Computed values

r2SCAN meta-GGA run on Ni₄Ru (space group R3̄m) finished: volume per atom = 11.3 A^3/atom
HSE06 hybrid DFT run on RuTiK₂C₆ (space group Fm3̄m), keeping the K₂TiRuO₆ lattice finished: density of electronic states g(E) within roughly 0.2 eV on either side of the Fermi level = 0.346 states/eV per atom
PET-OMAD-S (machine-learned potential) run on AlSc₂YN₄ (space group R3m) finished: C44 = 121.5 GPa, Hill-averaged Poisson ratio = 0.234, speed of sound (longitudinal, polycrystalline) = 8.664 km/s, vt (polycrystal) = 5.109 km/s, Debye temperature from elastic constants = 753.5 K
TM run on Cu₂SiS₃ (space group Imm2) finished: me* = 0.40 m₀
GGA-PBEsol run on Cs2Li2SnO4 (space group C2/m) finished: me* = 0.42 m₀
DFT-LDA run on CuZn₂Mg₃ (space group Cmmm), keeping the Mg₃Au₂Cu lattice finished: calculated electronic band gap = 0.00 eV
rev-vdW-DF2 run on Zr₂HfS₂Se₄ (space group P3m1), (0001) in-plane biaxial strain of -0.75% (remark: doubtful: the gap is so narrow that the bands may be crossed or inverted) finished: calculated smallest valence-to-conduction band gap at the same k-point = 0.831 eV
r2SCAN meta-GGA run on TiTaGe (space group Fmmm) finished: ρ = 10.14 g/cm³, average nearest-neighbour interatomic distance = 2.637 Å, lattice constant a = 5.146 Å, lattice parameter b = 8.731 Å, length of lattice vector c = 8.785 Å, average of the 15 shortest interatomic distances from the Ti site = 3.041 Å